We ran r²SCAN-D4//ωB97X-D3(BJ) on the gas-phase dissociative electron attachment e⁻ + HOCH2CH2OH → CH2OH⁻ + CH2OH (parent molecule: ethylene glycol) (remark: not checked against measurements) and found that its 0 K thermochemical limit for the reaction is 3.66 eV.
When the gas-phase ion-pair formation e⁻ + AsHMe → AsMe⁺ + H⁻ + e⁻ is calculated with r²SCAN-D4//ωB97X-D3(BJ) (remark: not checked against measurements), the 0 K thermochemical limit for the reaction is 10.90 eV.
When the gas-phase DEA reaction RuO2 + e⁻ → RuO⁻ + O is calculated with PBE0-D3(BJ)//ωB97X-D3(BJ) (remark: not checked against measurements), the 0 K thermochemical limit for the reaction is 3.78 eV.
When electron-impact cracking of RuOF4 gas to RuOF3⁺ + F + 2e⁻ is calculated with CCSD(T)//ωB97X-D3(BJ) (remark: not checked against measurements; some of this molecule's thresholds have a large triples correction), the 0 K thermochemical limit for the reaction is 13.93 eV.
When the gas-phase DEA reaction CHF2I + e⁻ → CHF2⁻ + I is calculated with B2GP-PLYP-D3(BJ)//ωB97X-D3(BJ) (remark: not checked against measurements), the 0 K thermochemical limit for the reaction is 1.53 eV.
We ran CCSD(T)//ωB97X-D3(BJ) on the gas-phase ion-pair formation e⁻ + CoMe → Co⁺ + CH3⁻ + e⁻ (remark: not checked against measurements; spin-contaminated) and found that its 0 K thermochemical limit for the reaction is 9.89 eV.
We ran PBE0-D3(BJ)//ωB97X-D3(BJ) on the gas-phase dissociative ionization e⁻ + tBu-amd → (CH3)3CNCNC(CH3)3 + CH3⁺ + 2 e⁻ (parent molecule: the neutral radical of the N,N'-di-tert-butylacetamidinato ligand) (remark: not checked against measurements) and found that its 0 K thermochemical limit for the reaction is 10.67 eV.
We ran ωB97M-V//ωB97X-D3(BJ) on the gas-phase dissociative ionization e⁻ + GaMe3(NHMe2) → GaMe3 + HNMe2⁺ + 2 e⁻ (remark: not checked against measurements) and found that its 0 K thermochemical limit for the reaction is 9.05 eV.